Calculated properties

| crystal | symmetry | system | method | remark | result |
|---|---|---|---|---|---|
| beta-Ga2O3 | C2/m | Ti on Ga's site next to interstitial O, charge 0, spin 1/2, on the Ga site with 6 O at a mean 2.00 Å, about C1 symmetry, nucleus: Ti with 7 O at 1.92 to 2.22 Å, part of the defect, 1.93 Å from the atom with the most spin | DD-PBE0 on HSE06 geometries | not checked against measurements; this charge is never the stable one | ⁴⁷Ti quadrupolar coupling constant 26.9 MHz |
| α-quartz SiO2(10-10) surface with 7.6 vicinal Si-OH groups per nm² | - | etch step (*O)3SiF + HF(g) + NH3(g) → (*O)2SiF2 + *OH + NH3(g) (HF breaking the Si-O back bond, with NH3 as the proton's relay), computational cell spanning 1.31 nm² in the surface plane | r2SCAN+rVV10 | not checked against measurements; a better way to the gas may need less; the reference surface relaxed to a lower form | E_des of the gaseous product 0.45 eV |
| a-InGaZnO4 model prepared by cooling at 3 K/ps | - | O atom (bonded to 2 In and 1 Ga at 1.91 to 2.15 Å), pristine structure from quench run 6 | DFT-r2SCAN | such values missed their lab check; a learned potential made the glass | ¹⁷O C_Q 3.96 MHz; asymmetry parameter of the nuclear quadrupole interaction 0.69 |
| reaction Al(N(CH3)2)2(dmap)* → Al(N(CH3)2)2* + dmap* on Al/Cu-terminated η2-CuAl(001) (axes b < c < a) | - | dmap: 1-dimethylamino-2-propoxide | harmonic transition-state theory on r2SCAN+rVV10//rev-vdW-DF2 | the same calculation in rev-vdW-DF2 missed its lab check on barriers; the barrier may be too low, as DFT didn't follow the whole path | log10(kf/s⁻¹) at 200 °C 2.2; log10(kf/s⁻¹) at 300 °C 4.4; log10(kf/s⁻¹) at 400 °C 5.9; 300 °C reverse rate constant per site at unit coverages, log10(k/s⁻¹) 6.0; log10 of the reaction probability per gas-surface collision at 300 °C 0.0 |
| the reaction AlH(CH3)2* → AlH(CH3)* + CH3* on Al/Sc-terminated Al3Sc(111) precovered with 8.6 Cl per nm² | - | 1.16 nm² cell | rev-vdW-DF2 | - | r(Al···C) of the scissile bond in the transition structure 2.67 Å; magnitude of the TS imaginary frequency with the slab atoms held fixed 99 1/cm; ZPVE correction to the forward barrier height 0.03 eV |
| TiN | Fm-3m, cubic | (7 11 9)-oriented surface, vicinal of N-terminated (111), unreconstructed, edge termination lowest in energy in PBEsol at mid chemical potentials, least-coordinated N with 3-fold coordination, N-deficient by 1 atom per period relative to bulk and terraces | DFT-PBEsol | not checked against measurements | specific surface energy (chemical potentials midway between the pure elements' limits) 3.35 J/m² |
| ordered Mg0.5Zn0.5O | Pmc21, orthorhombic | P-on-O substitution, ordered alloy, lattice site 2a, coordination shell Mg ×2, Zn ×2 at avg. 1.98 Å, μi = μi(pure element) | DFT-HSE06 | not checked against measurements | formation energy for EF in the middle of the band gap 6.13 eV; energetically most favorable charge state, Fermi level halfway between VBM and CBM 1 e; formation energy in the +5 charge state with the Fermi level at the valence band maximum -3.28 eV; formation energy in the +3 charge state with the Fermi level at the valence band maximum 0.44 eV; formation energy in the +1 charge state with the Fermi level at the valence band maximum 4.20 eV; formation energy in the 0 charge state with the Fermi level at the valence band maximum 6.31 eV |
| a-GaZnO (Ga:Zn = 1:2) | - | Zn atom (bonded to 4 O at 1.89 to 2.00 Å), pristine structure from quench run 7 | HSE06 on r2SCAN geometries | such values missed their lab check; a learned potential made the glass | ⁶⁷Zn quadrupole coupling constant (C_Q) -9.9 MHz |
| polar orthorhombic (Pca21) ZrO2 with V on 6.25% of the cation sites and N on 3.12% of the anion sites | - | stress-free, one quasi-random Zr30V2O62N2 cell, uniform polarization reversal with oxygen crossing the cation planes, through Pbcm | r2SCAN+rVV10 | - | mean distance moved by the anions relative to the cations 0.744 Å; effective charge of an anion over its travel -2.04 e |
| aluminum (100) surface, bare before adsorption, with 12.6 × 10¹⁴ S atoms/cm² adsorbed | - | reaction 1/2 S2(g) → S(surface), simulation cell with a 1.27 nm² cross-section parallel to the surface | RPBE//r2SCAN+rVV10 | r2SCAN+rVV10 missed its lab check; a rebuilt layer, which a real surface needn't reach | coverage-averaged reaction energy, 0 → this coverage -2.12 eV; average ΔE of reaction over the coverage range from 9.4 per nm² to the present coverage -2.30 eV |
| single W adatom on Ir(111) covered by one pseudomorphic Pt layer | - | - | r2SCAN+rVV10 | the added element's arrangement is assumed | shortest distance to an Pt atom at the transition state of the lowest-barrier hop 2.34 Å; zTS − z_top(clean) for the lowest-barrier hop 1.73 Å; q_Bader(TS), lowest-barrier hop 0.98 e; adatom spin moment magnitude (Hirshfeld) at the lowest-barrier hopping saddle point 0.82 μ_B |
| splitting of surface-bound HCOOH into surface-bound HCOO and one H adatom on Mo(321) with C6H5C2H5 preadsorbed at an areal density of 1.2 nm⁻² | - | 1.67 nm² cell, PhEt: ethylbenzene | optB88-vdW//rev-vdW-DF2 | the same calculation in rev-vdW-DF2 missed its lab check on clean surfaces' barriers; the clean surface's cell may differ in width | coverage-induced shift of the transition-state energy from its clean-surface value, both relative to the gas phase -0.29 eV |
| SiH2I2* → SiH2I* + I* over Si-terminated NiSi2(111) in the presence of 5.2 CH2CHCH2 per nm² | - | 1.15 nm² of surface per periodic cell | r2SCAN+rVV10//rev-vdW-DF2 | the same calculation in rev-vdW-DF2 missed its lab check on clean surfaces' barriers; the layer has a lower arrangement that the search missed; the barrier may be too high, as the path starts above the reactants' lowest state; the surface itself rearranges; the layer rearranges into a higher form than its reference, and a lower one may exist; the search may have missed a lower arrangement of the layer; only an estimate, as no saddle converged | TS energy vs. gas-phase reactant 1.23 eV |
| interstitial oxygen near the interface between amorphous HfO2 and the underlying amorphous In2O3 | - | 3.4 Å from interface 2 on the a-HfO2 side, q = 0: 3 Hf + 1 O neighbours, q = -2: 3 Hf neighbours, EF = E_VBM(a-In2O3), O2 molecule as reference | HISS | one site in one model; its depth differs with its charge; not checked against measurements | E_f (q = -2) 6.67 eV |
| AlN | - | Sb-on-N substitution, charge +1, spin 1/2, about C3v symmetry, nucleus: N with 4 Al at 1.87 to 1.90 Å, 3.07 Å from the atom with the most spin, mean of 3 alike | DD-PBE0 on HSE06 geometries | - | ¹⁴N isotropic hyperfine coupling constant 13.0 MHz; dipolar hyperfine coupling T of ¹⁴N (A∥ = A_iso + 2T) 3.92 MHz; e²Qq/h (¹⁴N) 0.41 MHz; site spin magnetisation (Voronoi-cell integration) 0.076 electrons |
| regular In-O bond near the interface of Al2O3 on In-terminated InP(001) | - | 0.5 Å into the amorphous Al2O3 from interface 1, the upper cation-terminated (001) face of InP against Al2O3, total charge 0, reaction: In-O + H2 → In-H + H-O | RPBE | one path at one site in one model; the bonds that change differ from those named; may include a change elsewhere in the stack; not checked against measurements | ΔE‡ (forward) 0.24 eV |
| RuAl | Pm-3m | dissolved Ca, rich limits set by the pure elements or spontaneous vacancies, ignoring other compounds | PBEsol on r2SCAN geometries | the same calculation in r2SCAN missed its lab check; this route is in doubt | equilibrium activation energy for diffusion by the Ru vacancy mechanism, relative to its most stable site (Ru-rich limit) 3.84 eV; equilibrium activation energy for diffusion by the Al vacancy mechanism, relative to its most stable site (Ru-rich limit) 5.57 eV; equilibrium activation energy for diffusion by the Ru vacancy mechanism, relative to its most stable site (Al-rich limit) 2.48 eV; equilibrium activation energy for diffusion by the Al vacancy mechanism, relative to its most stable site (Al-rich limit) 9.23 eV |
| an O vacancy with added N near the interface of HfO2 on GaN(0001) | - | 0.8 Å into the amorphous HfO2 from interface 1, the Ga face, (0001), of GaN against HfO2 | DFT-r2SCAN | one site in one model; includes a wider rearrangement of the stack; the same calculation in HSE06 missed its lab check | +3/+2 trap level above the GaN valence band edge 0.22 eV; +2/+1 trap level above the GaN valence band edge 0.37 eV; +1/-1 trap level above the GaN valence band edge 0.62 eV |
| amorphous In-Ga-Zn oxide (In:Ga:Zn = 1:1:4) | - | Zn atom (neighbours O at 1.92, 1.93, 2.00 and 2.08 Å; nearest metal Zn at 2.96 Å; 2.37 Å from the defect) at interstitial H (charge +1; as a hydroxyl; nearest metals Zn at 2.4 Å, Ga at 2.4 Å, Zn at 2.6 Å, In at 2.7 Å and Ga at 2.8 Å) | LAK on r2SCAN geometries | such values missed their lab check; a learned potential made the glass; includes a lasting rearrangement of the glass | ⁶⁷Zn quadrupole coupling constant (C_Q) 21.6 MHz; asymmetry parameter of the nuclear quadrupole interaction 0.67 |
| bare Pt(111) | - | F atom (in FN; bonded to N) of reacted NF3 (split into FN (on Pt) and 2 × F (on Pt)), coverage 0.94 per nm² | r2SCAN ΔSCF on r2SCAN+rVV10 geometries | not checked against measurements; other products may be lower | ΔBE(F 1s) vs. F bonded to N in NF3(g) (adsorbate-free surface work function Φ added) -4.24 eV; F 1s BE shift, initial-state part (adsorbate-free surface WF added, reference: F bonded to N in gas-phase NF3) 0.09 eV; F 1s BE shift due to final-state effects, referenced to F bound to N in NF3 vapor (WF of the adsorbate-free surface added to the BE) -4.33 eV |
| COOH(ads) → CO(ads) + OH(ads) on Rh(100) | - | - | RPBE//rev-vdW-DF2 | not checked against measurements | energy of reaction with all species adsorbed separately -0.75 eV |
| gaseous Co(CO)(NO)(thf) | - | name: carbonyl(nitrosyl)(tetrahydrofuran)cobalt | ωB97M-V without VV10//ωB97X-D3(BJ) | spin-contaminated | dipole moment 7.97 D |
| amorphous In2O3 | - | In atom (bonded to 6 O; 3.70 Å from the defect) at an O vacancy holding one H (charge +1; as H on metal; the missing O was bonded to 4 In; nearest metals In at 2.3 Å, In at 2.4 Å, In at 2.5 Å, In at 2.6 Å and In at 3.5 Å) | LAK on r2SCAN geometries | such values missed their lab check, which had only other elements; a learned potential made the glass | quadrupole coupling constant C_Q of ¹¹⁵In -197 MHz |
| Ni2Al3 | P-3m1, trigonal | N at a vacancy trap on the Al sublattice, most stable of the nonequivalent Al vacancy sites, N neighboring 4 Al, one Ni displaced from its regular site to a lattice site of Al | RPBE on rescaled r2SCAN geometries | not checked against measurements; the lowest interstitial has a host atom off its site, which may take a high barrier to reach; in the undisturbed crystal it would dissolve less, bind to vacancies more strongly and perhaps move faster; includes the vacancy's move to another kind of site | binding energy Eb between the vacancy and the N interstitial (zero-point vibrations omitted, positive if binding is favourable) 0.80 eV; Eb(N–vacancy) for interstitial N (positive = bound, incl. r²SCAN ZPE) 0.80 eV |